First-principles data

clean (0001) facet of Ru, reaction Hf(NMe2)4 → C8H23HfN4* + H* (by C-H scission; Hf(NMe2)4 = tetrakis(dimethylamido)hafnium) at a full inhibitor layer of hexamethyldisilazane (bound by SiMe3(NHSiMe3) → Si2C6H18N* + ½ H2; 1.9 per nm²), surface cell area 1.57 nm², p = 10 Pa | transition-state theory on r²SCAN+rVV10 (remark: not checked against measurements; other bonds change too; with estimated vibrations) | log₁₀ of the Arrhenius prefactor for the surface reaction starting from the adsorbed state, in s⁻¹, at 250 °C 8.6 | base-10 logarithm of the unimolecular rate constant from the adsorbed state in s⁻¹ at 250 °C 4.8
amorphous SiO2 with 4.1 OH per nm², reaction O-H* + HfCp2Me2 → O-Hf(C5H5)2Me* + CH4 (HfCp2Me2 = bis(cyclopentadienyl)dimethylhafnium) at a full inhibitor layer of acetic acid (bound by AcOH + OH* → C2H3O2* + H2O; 3.4 per nm²), 1.45 nm² cell, gas at 10 Pa | transition-state theory on r²SCAN+rVV10 (remark: not checked against measurements; one patch of a glass that a learned potential made; the slab has a lower form; with estimated vibrations) | log₁₀ of the Arrhenius prefactor for the surface reaction starting from the adsorbed state, in s⁻¹, at 250 °C 12.1 | base-10 logarithm of the unimolecular rate constant from the adsorbed state in s⁻¹ at 250 °C -3.0